Computed values

We ran r2SCAN on Cu2CoGeSe4 (Pmn21) and found that its electron effective mass for density of states calculations is 3.2 m₀, its N_c at 300 K is 1.4e+20 cm^-3, its E(next same-spin CB) − E(lowest CB) is 0.00 eV, its hole effective mass is 1.1 m₀, its hole DOS mass m_dh is 2.3 m₀ and its effective density of states in the valence band at 300 K is 8.5e+19 cm^-3.
When BeSr2Ge2O7 (P-421m, No. 113) is calculated with r2SCAN, the electron effective mass for density of states calculations is 0.44 m₀, the N_c at 300 K is 7.3e+18 cm^-3, the energy separation to the next conduction band is 1.85 eV, the hole effective mass is 5.5 m₀, the hole DOS mass m_dh is 13 m₀ and the effective density of states in the valence band at 300 K is 1.2e+21 cm^-3.
We ran r2SCAN on Cd3YP3 (P63/mmc, No. 194) and found that its electron effective mass for density of states calculations is 3.2 m₀, its N_c at 300 K is 1.5e+20 cm^-3, its energy separation to the next conduction band is 0.00 eV, its hole effective mass is 0.45 m₀, its hole DOS mass m_dh is 0.81 m₀ and its effective density of states in the valence band at 300 K is 1.8e+19 cm^-3.
When Sn2IrRhNb2 (Pm, No. 6) is calculated with r2SCAN, the electron effective mass for density of states calculations is 0.63 m₀, the N_c at 300 K is 1.3e+19 cm^-3, the energy separation to the next conduction band is 0.00 eV, the hole effective mass is 0.57 m₀, the hole DOS mass m_dh is 0.91 m₀ and the effective density of states in the valence band at 300 K is 2.2e+19 cm^-3.
When RbAgRe2O8 (C2/m) is calculated with r2SCAN, the electron effective mass for density of states calculations is 5.6 m₀, the N_c at 300 K is 3.3e+20 cm^-3, the energy separation to the next conduction band is 0.28 eV, the hole effective mass is 12 m₀, the hole DOS mass m_dh is 15 m₀ and the effective density of states in the valence band at 300 K is 1.5e+21 cm^-3.
We ran r2SCAN+rVV10 on ZnCaBaSb2 (Cmc21, No. 36) and found that its electron effective mass for density of states calculations is 0.40 m₀, its N_c at 300 K is 6.3e+18 cm^-3, its energy separation to the next conduction band is 1.26 eV, its hole effective mass is 0.37 m₀, its hole DOS mass m_dh is 0.68 m₀ and its effective density of states in the valence band at 300 K is 1.4e+19 cm^-3.
We ran r2SCAN+U on Sr3VB3O9 (R-3, No. 148) and found that its electron effective mass for density of states calculations is 9.7 m₀, its N_c at 300 K is 7.6e+20 cm^-3, its E(next same-spin CB) − E(lowest CB) is 0.06 eV, its energy separation to the opposite-spin conduction band minimum is 1.23 eV, its hole effective mass is 43 m₀ and its hole DOS mass m_dh is 17 m₀.
We ran r2SCAN on NbBa2TlO6 (I4/m, No. 87) and found that its electron effective mass for density of states calculations is 0.54 m₀, its N_c at 300 K is 9.9e+18 cm^-3, its energy separation to the next conduction band is 1.45 eV, its hole effective mass is 0.92 m₀, its hole DOS mass m_dh is 8.9 m₀ and its effective density of states in the valence band at 300 K is 6.7e+20 cm^-3.
We ran r2SCAN+rVV10 on Sr2Sb2S5 (Ima2, No. 46) and found that its electron effective mass for density of states calculations is 0.39 m₀, its N_c at 300 K is 6.1e+18 cm^-3, its energy separation to the next conduction band is 0.16 eV, its hole effective mass is 0.18 m₀, its hole DOS mass m_dh is 0.17 m₀ and its effective density of states in the valence band at 300 K is 1.8e+18 cm^-3.
We ran r2SCAN+U on CsGeVF6 (P1, No. 1) and found that its electron effective mass for density of states calculations is 23 m₀, its N_c at 300 K is 2.7e+21 cm^-3, its E(next same-spin CB) − E(lowest CB) is 1.37 eV, its energy separation to the opposite-spin conduction band minimum is 1.20 eV, its hole effective mass is 23 m₀ and its hole DOS mass m_dh is 16 m₀.
When apatite-type NaSr3YP3O12F (P-3, No. 147) is calculated with r2SCAN, the electron effective mass for density of states calculations is 0.51 m₀, the N_c at 300 K is 9.2e+18 cm^-3, the energy separation to the next conduction band is 0.99 eV, the hole effective mass is 12 m₀, the hole DOS mass m_dh is 17 m₀ and the effective density of states in the valence band at 300 K is 1.7e+21 cm^-3.
When YSc3(BO3)4 (R32) is calculated with r2SCAN, the electron effective mass for density of states calculations is 13 m₀, the N_c at 300 K is 1.2e+21 cm^-3, the energy separation to the next conduction band is 0.03 eV, the hole effective mass is 4.0 m₀, the hole DOS mass m_dh is 3.4 m₀ and the effective density of states in the valence band at 300 K is 1.5e+20 cm^-3.